DFT results

hexagonal V2AlC(0001)/rhombohedral Ga2O3(0001) interface / r2SCAN+rVV10 (remark: this method failed a lab check: work of separation) / ideal work of separation (W_sep) 3.02 J m-2
Fm-3m AgBr(100) on P4/nmm BaHfN2(001) / r2SCAN+rVV10 / ideal work of separation (W_sep) 1.20 J m-2 / shortest distance across the interface 2.26 Å / interface dipole Δ 4.13 eV
P6/mmm SrAg5(11-21) on R-3c Al2O3(01-12) / r2SCAN+rVV10 (remark: this method failed a lab check: work of separation) / ideal work of separation (W_sep) 1.07 J m-2
orthorhombic PdS2(001)/tetragonal BiOCl(001) interface / r2SCAN+rVV10 / ideal work of separation (W_sep) 0.38 J m-2 / shortest distance across the interface 3.33 Å / interface dipole Δ -0.17 eV